First-principles data

Task: estimate the DFT (r2SCAN) result for orthorhombic InSn (Cmmm, no. 65).
Answer: unscreened plasma frequency 10.09 eV, root-mean-square Fermi velocity 14.7 ×10⁵ m/s, ρ_0 × λ 7.39 ×10⁻¹⁶ Ω m², minimum unscreened plasma frequency 9.54 eV, largest principal value of ω_p 10.69 eV and ρ × λ (best axis) 6.82 ×10⁻¹⁶ Ω m²

Task: estimate the r²SCAN+rVV10 result for monoclinic As2La6Sb3Se (C2/m, no. 12).
Answer: unscreened plasma frequency 2.67 eV, root-mean-square Fermi velocity 6.21 ×10⁵ m/s, ρ_0 × λ 43.4 ×10⁻¹⁶ Ω m², minimum unscreened plasma frequency 2.50 eV, largest principal value of ω_p 2.78 eV and ρ × λ (best axis) 39.4 ×10⁻¹⁶ Ω m²

Q: What does DFT (r2SCAN) give for orthorhombic AuSb2Zr (Amm2, no. 38)?
A: The unscreened plasma frequency is 5.63 eV, the root-mean-square Fermi velocity is 6.82 ×10⁵ m/s, the ρ_0 × λ is 11.6 ×10⁻¹⁶ Ω m², the minimum unscreened plasma frequency is 5.25 eV, the largest principal value of ω_p is 6.11 eV and the ρ × λ (best axis) is 9.33 ×10⁻¹⁶ Ω m².

Task: estimate the r²SCAN+rVV10 result for orthorhombic Ba6OP3 (Cmc21, no. 36).
Answer: unscreened plasma frequency 0.81 eV, root-mean-square Fermi velocity 1.83 ×10⁵ m/s, ρ_0 × λ 159 ×10⁻¹⁶ Ω m², minimum unscreened plasma frequency 0.72 eV, largest principal value of ω_p 0.89 eV and ρ × λ (best axis) 116 ×10⁻¹⁶ Ω m²

Q: What does DFT (r2SCAN) give for orthorhombic Ga3PtY4 (Pmm2, no. 25)?
A: The unscreened plasma frequency is 2.55 eV, the root-mean-square Fermi velocity is 2.71 ×10⁵ m/s, the ρ_0 × λ is 22.5 ×10⁻¹⁶ Ω m², the minimum unscreened plasma frequency is 1.34 eV, the largest principal value of ω_p is 3.43 eV and the ρ × λ (best axis) is 13.0 ×10⁻¹⁶ Ω m².

Q: What does DFT (r2SCAN) give for tetragonal Ir2Mg6Zn (P42/mnm, no. 136)?
A: The unscreened plasma frequency is 3.84 eV, the root-mean-square Fermi velocity is 5.68 ×10⁵ m/s, the ρ_0 × λ is 20.2 ×10⁻¹⁶ Ω m², the minimum unscreened plasma frequency is 3.37 eV, the largest principal value of ω_p is 4.64 eV and the ρ × λ (best axis) is 14.6 ×10⁻¹⁶ Ω m².

Task: estimate the DFT (r2SCAN) result for hexagonal In2IrMg4Rh (P-6m2, no. 187).
Answer: unscreened plasma frequency 5.29 eV, root-mean-square Fermi velocity 6.25 ×10⁵ m/s, ρ_0 × λ 12.4 ×10⁻¹⁶ Ω m², minimum unscreened plasma frequency 4.52 eV, largest principal value of ω_p 5.63 eV and ρ × λ (best axis) 11.6 ×10⁻¹⁶ Ω m²

Q: What does DFT (r2SCAN) give for PaC (Fm-3m)?
A: The unscreened plasma frequency is 5.64 eV, the root-mean-square Fermi velocity is 5.14 ×10⁵ m/s and the ρ_0 × λ is 8.32 ×10⁻¹⁶ Ω m².